{"formula": "monoclinic MnCuP₄", "sg": "#10", "xc": "DFT-LDA", "density of states within about 0.2 eV of the Fermi level [states/eV per atom]": 0.371}
{"formula": "tetragonal Ga₅P₂AsSb₂", "sg": "#119", "xc": "PET-MAD-S 1.6 (machine-learned potential)", "shear modulus (Hill average) [GPa]": 38.65, "Young's modulus (Hill average) [GPa]": 95.97, "elastic constant C11 [GPa]": 120.1, "elastic constant C12 [GPa]": 22.08, "elastic constant C13 [GPa]": 43.63, "elastic constant C33 [GPa]": 98.32}